Computed values

| crystal | system | method | remark | result |
|---|---|---|---|---|
| clean Si(001)-(2×1) under +1.5% biaxial strain | reaction N (adatom) + Si (top layer) → N (top layer) + Si (adatom) (incorporation of an adatom), surface cell area 2.44 nm² | RPBE//r2SCAN+rVV10 | not checked against measurements; a bare dimer is flat rather than buckled in some state; on this stretched face a flat dimer may be lower | incorporation energy ΔE (exothermic negative) 0.10 eV |
| adsorbate-free AlN(112̄0) | reaction Ge (adatom) + Al (top layer) → Ge (top layer) + Al (adatom) (incorporation of an adatom), surface cell area 1.07 nm² | HSE06-D3(BJ)//r2SCAN+rVV10 | not checked against measurements | incorporation energy ΔE (exothermic negative) 1.12 eV |
| adsorbate-free InN(101̄0) | reaction Be (adatom) + In (top layer) → Be (top layer) + In (adatom) (incorporation of an adatom), surface cell area 1.61 nm² | r2SCAN+rVV10 | not checked against measurements; a carrier lies partly on the slab's underside | incorporation energy ΔE (exothermic negative) -1.50 eV |
| clean Si(001)-2×1, with its top layer of As | reaction P (adatom) + As (top layer) → P (top layer) + As (adatom) (incorporation of an adatom), 2.36 nm² cell | r2SCAN+rVV10 | not checked against measurements | incorporation energy ΔE (exothermic negative) -0.25 eV |
| clean Si(001)-(2×1) under +1.5% biaxial strain | reaction Ge (adatom) + Si (top layer) → Ge (top layer) + Si (adatom) (incorporation of an adatom), surface cell area 2.44 nm² | RPBE//r2SCAN+rVV10 | not checked against measurements | incorporation energy ΔE (exothermic negative) 0.06 eV |
| clean Si(001)-2×1 | reaction S (adatom) + Si (top layer) → S (top layer) + Si (adatom) (incorporation of an adatom), 2.36 nm² cell | RPBE//r2SCAN+rVV10 | not checked against measurements | incorporation energy ΔE (exothermic negative) 0.54 eV |
| clean Si(001)-2×1, with its top layer of Ge | reaction Te (adatom) + Ge (top layer) → Te (top layer) + Ge (adatom) (incorporation of an adatom), 2.36 nm² surface cell | RPBE//r2SCAN+rVV10 | not checked against measurements; includes a rearrangement of the surface | incorporation energy (negative if favourable) -0.33 eV |
| adsorbate-free AlN(112̄0) | reaction Ga (adatom) + Al (top layer) → Ga (top layer) + Al (adatom) (incorporation of an adatom), surface cell area 1.07 nm² | r2SCAN+rVV10 | not checked against measurements; includes a rearrangement of the surface | incorporation energy ΔE (exothermic negative) 1.74 eV |
| clean Si(001)-2×1, with its top layer of Sb | reaction Ga (adatom) + Sb (top layer) → Ga (top layer) + Sb (adatom) (incorporation of an adatom), 2.36 nm² surface cell | rev-vdW-DF2//r2SCAN+rVV10 | not checked against measurements | incorporation energy (negative if favourable) 0.24 eV |
| clean Ge(001)-(2×1) | reaction Te (adatom) + Ge (top layer) → Te (top layer) + Ge (adatom) (incorporation of an adatom), surface cell area 2.56 nm² | rev-vdW-DF2//r2SCAN+rVV10 | not checked against measurements | incorporation energy ΔE (exothermic negative) -0.33 eV |
| clean GaN(10-10) | reaction In (adatom) + Ga (top layer) → In (top layer) + Ga (adatom) (incorporation of an adatom), 1.32 nm² cell | HSE06-D3(BJ)//r2SCAN+rVV10 | not checked against measurements; includes a rearrangement of the surface | incorporation energy ΔE (exothermic negative) 0.90 eV |
| otherwise bare Si(001)-2×1 surface with a full top layer of As atoms | reaction Al (adatom) + As (top layer) → Al (top layer) + As (adatom) (incorporation of an adatom), surface cell area 2.36 nm² | HSE06-D3(BJ)//r2SCAN+rVV10 | not checked against measurements | incorporation energy ΔE (exothermic negative) 0.09 eV |
| clean Si(001)-(2×1) under −1.5% biaxial strain | reaction C (adatom) + Si (top layer) → C (top layer) + Si (adatom) (incorporation of an adatom), surface cell area 2.29 nm² | r2SCAN+rVV10 | not checked against measurements | incorporation energy ΔE (exothermic negative) -0.71 eV |
| clean Si(001)-(2×1) under −1.5% biaxial strain | reaction Al (adatom) + Si (top layer) → Al (top layer) + Si (adatom) (incorporation of an adatom), surface cell area 2.29 nm² | RPBE//r2SCAN+rVV10 | not checked against measurements | incorporation energy ΔE (exothermic negative) 0.08 eV |
| adsorbate-free AlN(112̄0) | reaction Mg (adatom) + Al (top layer) → Mg (top layer) + Al (adatom) (incorporation of an adatom), surface cell area 1.07 nm² | ωB97M-V//r2SCAN+rVV10 | not checked against measurements | incorporation energy ΔE (exothermic negative) 0.54 eV |
| clean Si(001)-2×1, with its top layer of Ge | reaction S (adatom) + Ge (top layer) → S (top layer) + Ge (adatom) (incorporation of an adatom), 2.36 nm² surface cell | rev-vdW-DF2//r2SCAN+rVV10 | not checked against measurements | incorporation energy (negative if favourable) -0.65 eV |
| clean Ge(001)-(2×1) | reaction Se (adatom) + Ge (top layer) → Se (top layer) + Ge (adatom) (incorporation of an adatom), surface cell area 2.56 nm² | HSE06-D3(BJ)//r2SCAN+rVV10 | not checked against measurements | incorporation energy ΔE (exothermic negative) 0.02 eV |
| clean GaN(10-10) | reaction Zn (adatom) + Ga (top layer) → Zn (top layer) + Ga (adatom) (incorporation of an adatom), 1.32 nm² cell | HSE06-D3(BJ)//r2SCAN+rVV10 | not checked against measurements | incorporation energy ΔE (exothermic negative) -0.21 eV |